With r2SCAN on HSE06 geometries, we obtain for interstitial O in hexagonal La2O3 [P-3m1] (charge -1, spin 1/2, about C2h symmetry) (remark: this charge is never the stable one) a summed spin population Σρ(La) of -0.01 electrons and a summed spin population Σρ(O) of 1.01 electrons.

With HSE06, we obtain for La_Zr in monoclinic ZrO2 (net charge +1, spin quantum number 1, approx. C1 local symmetry) (remark: a lower, rearranged state exists) a summed spin population Σρ(La) of 0.04 electrons, a summed spin population Σρ(O) of 2.04 electrons and a summed spin population Σρ(Zr) of -0.07 electrons.